{"formula": "bulk InSb (F-43m) in which 1.56% of the indium sites are occupied by silicon (impurity density 2.3×10²⁰ cm⁻³)", "case": "host at its undoped r2SCAN+rVV10 lattice constants, with regularly spaced neutral dopants", "xc": "DFT (r2SCAN)", "remark": "not checked against measurements", "change from spin-orbit coupling in the Fermi level's depth in the band (undoped host with as many electrons in rigid bands) [eV]": -0.123}
{"formula": "heavily B-doped Si3Ge (P-4m2) with 1.04% substitution on the Si sublattice (3.8×10²⁰ cm⁻³)", "case": "ordered alloy, periodic array of neutral dopants, site beside 4 Si, at the undoped r2SCAN lattice, site symmetry -42m", "xc": "DFT (r2SCAN)", "remark": "not checked against measurements; another form is close in energy, and other methods may prefer it", "change from spin-orbit coupling in the Fermi level's depth in the band (undoped host with as many holes in rigid bands) [eV]": 0.036}
{"formula": "heavily In-doped Si3Ge (P-4m2) with 0.521% substitution on the Si sublattice (1.9×10²⁰ cm⁻³)", "case": "ordered alloy, charge-neutral dopants repeated periodically, Si_2Ge_2-coordinated site, cell at the pristine-host r2SCAN lattice, site symmetry mm2 (C2v)", "xc": "DFT (r2SCAN)", "remark": "not checked against measurements; another form is close in energy, and other methods may prefer it", "change from spin-orbit coupling in the Fermi level's depth in the band (undoped host with as many holes in rigid bands) [eV]": 0.035}
{"formula": "P-4m2 GaAlAs2 doped with 1.4×10²¹ cm⁻³ Si (6.25% of the As sites)", "case": "periodically doped ordered alloy, neutral impurities, r2SCAN cell parameters from before doping", "xc": "DFT (r2SCAN)", "remark": "not checked against measurements", "change from spin-orbit coupling in the Fermi level's depth in the band (undoped host with as many holes in rigid bands) [eV]": 0.094}
{"formula": "GaP (F-43m) with Sn on 3.12% of the Ga sites (7.7×10²⁰ cm⁻³)", "case": "periodic array of neutral dopants, at the undoped r2SCAN lattice", "xc": "DFT (r2SCAN)", "remark": "not checked against measurements", "change from spin-orbit coupling in the Fermi level's depth in the band (undoped host with as many electrons in rigid bands) [eV]": 0.000}
{"formula": "bulk AlP (F-43m) in which 1.56% of the aluminum sites are occupied by magnesium (impurity density 3.8×10²⁰ cm⁻³)", "case": "periodic arrangement of neutral dopant atoms, cell size and shape as in the undoped r2SCAN bulk", "xc": "DFT (r2SCAN)", "remark": "not checked against measurements", "change from spin-orbit coupling in the Fermi level's depth in the band (undoped host with as many holes in rigid bands) [eV]": 0.019}